ordered Sc0.25In0.25Al0.5N(11-20) surface (space group R-3m), t_film = 4.6 Å / PBE / work function 4.49 eV
LiAgF2 (space group P4/mmm) / PBEsol / density 5.519 g/cm³ / mean distance to the nearest neighbour 2.462 Å / mean distance from Ag to its 8 nearest neighbours 2.462 Å / mean distance from Li to its 8 nearest neighbours 2.462 Å
YSc5N6 (space group C2/m), neutral lithium at an interstitial site, vs. pure elements, 24 atoms/cell / LDA (remark: doubtful: it includes the strain energy of another functional's geometry) / formation energy 1.83 eV
Na3PS4, (001)-oriented slab, slab thickness of about 14 Å, indexed in the ordered cell, S atoms nearest the surface replaced with Te / HSE06@PBE / electron affinity 3.58 eV